First-principles data

DFT-HSE06 run on SiO2-covered Si(001) strained by 1.5% in biaxial compression, Si atom (bonded to 4 O at 1.59 to 1.61 Å; 6.1 Å into the amorphous SiO2 from the interface) in a stack (remark: one small model of the interface) finished: q_IAO(Si) in the ground state = 1.86 e
DFT-HSE06 run on atomistic model 2 of SiO2 on the basal planes of 4H-SiC, Si atom (bonded to 3 C at 1.88 to 1.89 Å; 0.0 Å from the defect's centre; 0.8 Å into the 4H-SiC from the interface at the Si face (0001) of 4H-SiC) at a Si dangling bond (backed by three C) (charge 0; spin moment 1 μB; 0.8 Å into the 4H-SiC from the interface at the Si face (0001) of 4H-SiC) in a stack (remark: one small model of the interface) finished: q_IAO(Si) in the ground state = 0.77 e